Calculations on InAl2GaPAs3 [Pm] (+1% biaxial strain in the (001) plane) with MS2 (remark: doubtful) yield a hole mass (harmonic mean over directions) of 0.217 m_e.
Calculations on hexagonal Co4AlSi [P-6m2] with GGA-PBE yield a density of states within about 0.2 eV of the Fermi level of 1.546 states/eV per atom, a spin polarisation near the Fermi level of -47.03 % and a largest spin moment on one atom of 0.775 μB.
Calculations on trigonal GaB3N3P [P3m1] with GFN1-xTB (tight binding) (remark: doubtful: it relaxed to a cell whose proportions differ from the given one's by over 8%; without LO-TO splitting) yield a highest zone-center phonon of 799 cm⁻¹.
With DFT-LDA, we obtain for monoclinic CaVAsO6 [Cm] ((001)-plane biaxial strain: -0.5%) a calculated band gap of 2.07 eV.
With PET-OMat-S (machine-learned potential), we obtain for hexagonal WP [P-6m2] a bulk modulus of 231 GPa.
Calculations on tetragonal Sr2CdFeO4 [I4/mmm] ((100)-plane biaxial strain: -0.8%) with PET-OMat-S (machine-learned potential) yield a volume of 14.8 Å³ per atom.
Calculations on tetragonal MgPbO2 [P4/nmm] (uniaxial [001] strain of +0.8%) with GW (G₀W₀@PBE) yield a calculated band gap of 2.78 eV.
With GGA-PBE, we obtain for trigonal ordered In0.5Ga0.5Sb [P3m1] (uniaxial [1-100] strain of -1.5%) a mean transverse strain of 0.377 %.